Relaxed structures from a DFT study of the reaction Ta-N + H2 → Ta-H + H-N of one molecule with one Ta-N bond in amorphous Ta3N5

They can include metastable forms, forms that only their symmetry keeps from distorting, and reference structures, such as a clean host or a free molecule. Many lattices were held, and may come from another functional. Learned potentials proposed many of the starting structures, and made any amorphous part.

A cell of the film with the gas or its products, at a minimum along the reaction's path (2 H, 70 N and 42 Ta atoms), relaxed in r2SCAN+rVV10:
114
Lattice="11.4739 -0.0054 -0.1285 -0.0057 10.9407 -0.2157 -0.1286 -0.2214 11.2567" pbc="T T T"
Ta 4.03 4.326 -0.025
Ta 6.946 5.01 0.134
N 3.886 7.178 0.267
N 10.713 3.218 0.494
Ta 2.182 1.641 0.572
Ta 11.011 8.623 0.592
N 10.102 10.358 0.574
N 6.43 0.538 0.936
N 9.909 7.05 0.935
N 5.732 8.771 0.921
N 7.116 6.721 0.994
N 7.541 3.332 1.069
N 2.626 3.481 1.067
Ta 10.543 1.347 1.234
Ta 10.97 5.075 1.202
N 3.407 0.429 1.474
N 5.074 5.027 1.473
N 1.263 5.922 1.495
Ta 2.357 7.535 1.508
Ta 5.18 10.444 1.713
N 0.851 1.047 2.126
Ta 5.338 7.076 2.209
N 0.779 8.904 2.339
N 3.51 9.027 2.462
Ta 1.991 10.497 2.55
N 9.477 4.932 2.741
Ta 8.442 6.84 2.668
N 9.415 1.595 2.797
Ta 2.269 4.643 2.802
Ta 8.348 3.206 2.878
N 0.393 4.073 2.867
N 3.437 6.46 2.976
Ta 5.391 4.059 3.244
N 6.711 5.817 3.381
N 7.724 8.428 3.415
N 3.675 3.284 3.532
N 6.586 2.54 3.575
N 5.746 10.58 3.599
N 10.171 7.446 3.887
Ta 10.788 4.288 4.344
N 5.32 7.736 4.26
Ta 3.404 8.318 4.327
Ta 0.076 8.687 4.389
N 2.025 10.298 4.443
N 10.499 10.373 4.54
Ta 10.07 1.364 4.762
N 2.038 4.686 4.802
N 9.03 3.299 4.874
N 1.724 7.499 4.895
Ta 6.722 9.204 4.877
Ta 5.916 1.282 4.972
N 0.126 2.487 5.099
N 5.165 4.627 5.11
Ta 6.209 6.247 5.458
N 4.057 1.633 5.588
N 8.168 5.877 5.56
Ta 3.532 3.714 5.691
N 11.112 5.481 5.819
Ta 9.699 6.945 5.945
N 3.96 9.323 5.954
N 6.933 0.022 6.15
N 8.527 8.729 6.133
Ta 3.053 0.143 6.22
Ta 1.733 6.026 6.166
N 6.845 2.507 6.316
N 11.264 8.44 6.294
Ta 9.963 10.056 6.509
N 9.729 1.154 6.669
Ta 7.948 3.988 6.667
N 3.615 5.827 6.72
N 6.123 8.07 6.695
Ta 0.483 2.436 7.064
N 1.767 3.856 7.195
N 1.497 0.821 7.266
N 6.493 5.217 7.319
Ta 7.726 1.213 7.641
N 4.346 3.296 7.811
Ta 4.45 8.951 7.854
N 9.908 6.834 7.986
Ta 7.492 8.655 8.102
N 11.303 10.164 8.137
N 3.837 0.014 8.186
N 8.556 3.038 8.22
Ta 4.805 5.176 8.193
N 1.237 6.496 8.225
N 8.634 10.336 8.258
Ta 0.139 8.2 8.421
H 10.084 1.084 8.617
N 11.218 3.104 8.591
N 2.232 8.946 8.741
N 4.352 7.247 8.881
Ta 4.541 1.772 8.974
Ta 1.02 4.699 8.961
Ta 1.762 -0.039 9.079
N 6.441 1.189 9.096
H 10.68 1.267 9.07
N 5.935 9.268 9.137
N 7.606 7.365 9.584
N 2.703 4.991 9.845
Ta 9.41 6.553 9.833
Ta 10.083 10.567 9.8
Ta 9.756 3.368 9.922
Ta 2.618 7.109 9.867
N 10.368 8.458 9.882
N 2.8 1.526 10.009
N 5.522 5.422 10.102
N 10.992 5.118 10.222
N 8.441 4.802 10.286
Ta 5.78 7.561 10.453
N 0.507 0.425 10.661
N 9 1.309 10.711
N 5.183 2.756 10.731
Ta 6.974 1.582 11.057
N 1.199 7.843 11.056

A cell of the film with the gas or its products, at a minimum along the reaction's path (2 H, 70 N and 42 Ta atoms), relaxed in r2SCAN+rVV10:
114
Lattice="11.4739 -0.0054 -0.1285 -0.0057 10.9407 -0.2157 -0.1286 -0.2214 11.2567" pbc="T T T"
Ta 4.02 4.377 -0.056
Ta 6.947 5.03 0.082
N 3.838 7.196 0.237
N 10.671 3.206 0.517
Ta 10.983 8.608 0.54
N 10.129 10.368 0.519
Ta 2.239 1.658 0.629
N 6.382 0.527 0.928
N 9.886 7.016 0.888
N 5.73 8.749 0.931
N 2.625 3.491 1.041
N 7.101 6.69 1.028
N 7.402 3.382 1.134
Ta 10.565 1.328 1.213
Ta 10.957 5.055 1.157
N 1.27 5.893 1.443
N 3.439 0.425 1.524
N 5.026 5.05 1.463
Ta 2.321 7.53 1.508
Ta 5.187 10.417 1.746
N 0.886 1.024 2.106
Ta 5.318 7.07 2.213
N 0.768 8.903 2.322
N 3.518 9 2.465
Ta 2.013 10.474 2.556
N 9.49 4.926 2.735
Ta 8.43 6.813 2.659
N 9.425 1.587 2.777
N 0.393 4.083 2.838
Ta 2.269 4.65 2.793
Ta 8.374 3.205 2.852
N 3.398 6.464 2.986
Ta 5.402 4.044 3.212
N 6.674 5.799 3.366
N 7.727 8.42 3.388
N 3.664 3.29 3.519
N 6.612 2.547 3.597
N 5.762 10.58 3.617
N 10.185 7.468 3.857
Ta 10.831 4.277 4.34
N 5.323 7.736 4.253
Ta 3.398 8.306 4.342
Ta 0.083 8.698 4.373
N 2.06 10.264 4.447
N 10.505 10.385 4.522
Ta 10.067 1.379 4.736
N 9.045 3.298 4.848
N 1.976 4.681 4.791
N 1.706 7.506 4.931
Ta 6.771 9.214 4.862
Ta 5.968 1.297 4.969
N 0.139 2.471 5.072
N 5.145 4.612 5.085
Ta 6.188 6.238 5.406
N 8.146 5.895 5.459
N 4.097 1.636 5.594
Ta 3.498 3.711 5.662
N 11.064 5.49 5.835
Ta 9.676 6.952 5.894
N 4.043 9.31 5.934
N 7.096 0.067 6.077
N 8.552 8.736 6.063
Ta 3.129 0.114 6.2
Ta 1.685 6.014 6.181
N 11.241 8.478 6.314
N 6.842 2.506 6.358
Ta 9.967 10.091 6.476
Ta 7.93 4.019 6.599
N 9.816 1.197 6.671
N 3.567 5.796 6.711
N 6.218 8.074 6.686
Ta 0.452 2.338 7.066
N 1.552 0.778 7.202
N 1.693 3.832 7.165
N 6.478 5.262 7.288
Ta 7.826 1.257 7.651
N 4.332 3.298 7.814
Ta 4.687 8.947 7.828
N 9.548 6.971 7.944
N 8.607 3.143 8.133
Ta 7.703 8.441 8.053
N 3.864 -0.045 8.191
Ta 4.79 5.175 8.167
N 1.093 6.498 8.226
N 8.554 10.258 8.223
N 11.24 10.307 8.161
Ta 0.127 8.295 8.433
N 11.328 2.923 8.685
N 4.27 7.325 8.826
N 2.032 8.971 8.846
H 9.878 1.25 8.949
Ta 0.982 4.658 8.936
Ta 1.782 -0.045 9.02
Ta 4.556 1.756 8.96
N 6.474 1.248 9.083
N 6.102 9.183 9.144
N 7.588 7.262 9.746
Ta 9.906 10.618 9.727
N 2.657 5.005 9.812
Ta 9.353 6.463 9.841
N 10.325 8.465 9.841
Ta 9.749 3.161 9.879
Ta 2.564 7.098 9.862
N 2.809 1.419 10.024
H 0.329 1.543 10.041
N 5.454 5.443 10.082
N 10.943 5.047 10.162
N 8.427 4.66 10.265
Ta 5.748 7.584 10.444
N 0.394 0.702 10.648
N 5.117 2.756 10.716
N 8.888 1.322 10.837
Ta 6.904 1.619 11.098
N 1.152 7.832 11.06

A cell of the film after the reaction (2 H, 70 N and 42 Ta atoms), relaxed in r2SCAN+rVV10:
114
Lattice="11.4739 -0.0054 -0.1285 -0.0057 10.9407 -0.2157 -0.1286 -0.2214 11.2567" pbc="T T T"
H 0.887 10.555 -0.182
Ta 4.022 4.397 -0.05
Ta 6.969 5.031 0.07
N 3.842 7.192 0.238
N 10.786 3.125 0.458
Ta 2.224 1.681 0.607
Ta 10.959 8.601 0.559
N 10.072 10.348 0.562
N 6.361 0.544 0.921
N 9.876 7.003 0.876
N 5.726 8.758 0.929
N 2.618 3.528 1.038
N 7.107 6.697 1.017
N 7.427 3.373 1.113
Ta 10.963 5.024 1.136
Ta 10.527 1.305 1.266
N 3.418 0.464 1.507
N 5.05 5.057 1.461
N 1.223 5.94 1.476
Ta 2.33 7.55 1.508
Ta 5.169 10.429 1.734
N 0.86 1.059 2.13
Ta 5.333 7.071 2.209
N 0.761 8.935 2.317
N 3.5 9.034 2.461
Ta 8.432 6.819 2.647
Ta 1.993 10.505 2.567
N 9.489 4.92 2.704
N 9.38 1.607 2.791
N 0.382 4.058 2.822
Ta 2.244 4.664 2.787
Ta 8.331 3.23 2.866
N 3.41 6.475 2.969
Ta 5.371 4.063 3.219
N 6.692 5.795 3.371
N 7.711 8.416 3.384
N 3.638 3.304 3.523
N 6.571 2.559 3.586
N 5.751 10.585 3.601
N 10.173 7.475 3.849
Ta 10.814 4.291 4.326
N 5.322 7.734 4.251
Ta 3.401 8.321 4.332
Ta 0.068 8.713 4.373
N 2.05 10.279 4.454
N 10.496 10.404 4.515
Ta 10.044 1.394 4.754
N 1.965 4.709 4.781
N 9.028 3.324 4.856
N 1.709 7.522 4.906
Ta 6.752 9.214 4.862
Ta 5.94 1.3 4.961
N 0.117 2.488 5.06
N 5.126 4.637 5.088
Ta 6.197 6.242 5.415
N 8.152 5.885 5.486
N 4.08 1.65 5.585
Ta 3.484 3.728 5.661
N 11.064 5.496 5.828
Ta 9.674 6.962 5.894
N 4.043 9.315 5.935
N 7.034 0.062 6.085
N 8.539 8.749 6.067
Ta 3.126 0.121 6.202
Ta 1.686 6.043 6.167
N 6.828 2.528 6.335
N 11.237 8.478 6.29
Ta 9.959 10.108 6.481
Ta 7.938 4.015 6.632
N 9.765 1.194 6.671
N 3.564 5.831 6.711
N 6.211 8.076 6.695
Ta 0.483 2.374 7.039
N 1.733 3.847 7.147
N 1.546 0.793 7.182
N 6.479 5.255 7.295
Ta 7.748 1.252 7.635
N 4.33 3.317 7.801
Ta 4.669 8.96 7.836
N 9.582 6.988 7.947
Ta 7.695 8.465 8.06
N 11.234 10.295 8.13
N 3.858 -0.025 8.197
N 8.594 3.069 8.156
Ta 4.781 5.192 8.167
N 1.102 6.508 8.224
N 8.564 10.289 8.239
Ta 0.119 8.299 8.416
N 11.331 2.97 8.619
N 4.285 7.332 8.843
N 2.044 8.98 8.804
Ta 1.003 4.674 8.925
Ta 1.758 -0.024 9.008
Ta 4.516 1.786 8.962
N 6.431 1.236 9.08
N 6.099 9.192 9.144
H 10.282 1.261 9.169
N 7.596 7.259 9.726
Ta 9.905 10.623 9.747
N 2.677 5.027 9.804
Ta 9.367 6.465 9.842
Ta 9.816 3.136 9.872
Ta 2.561 7.123 9.857
N 10.349 8.458 9.858
N 2.745 1.512 9.986
N 5.476 5.442 10.077
N 10.976 5.04 10.168
N 8.473 4.647 10.285
Ta 5.756 7.584 10.444
N 5.108 2.766 10.715
N 0.573 0.262 10.766
N 8.876 1.293 10.796
Ta 6.889 1.621 11.078
N 1.166 7.863 11.064
